DFT results

| formula | space group | case | method | result |
|---|---|---|---|---|
| ordered Cd$_{0.75}$Hg$_{0.25}$S | R3m | - | r2SCAN meta-GGA | median energy of optical transitions 5.603 eV |
| NaCuIn2Se4 | C2 | - | Hartree-Fock | median energy of optical transitions 12.69 eV |
| H$_4$GeNBr$_3$ | R3 | - | HSE06+BSE | median energy of optical transitions 5.316 eV |
| InS | Pnnm | +1.12% shear strain between [010] and [100] | GGA-PBEsol | median energy of optical transitions 3.753 eV; energy relative to the unstrained structure 0.293 meV/atom; τ 0.373 GPa |
| SiH$_4$ | I$\bar{4}$3m | - | HLE17 | median energy of optical transitions 10.40 eV |
| BiInSb$_2$S$_3$Te$_3$ | Pm | - | PBE0 | median energy of optical transitions 3.191 eV |
| Sc$_2$BaTe$_4$O$_{12}$ | P$\bar{1}$ | uniaxially strained by -3.6% along [100] | r2SCAN meta-GGA | median energy of optical transitions 7.782 eV; energy relative to the unstrained structure 4.936 meV/atom; uniaxial stress (tension positive) -2.310 GPa |
| Mg3Zn3Se5Te | P3m1 | on the lattice of Cd3Zn3Se5Te | GGA-PBEsol | median energy of optical transitions 5.116 eV |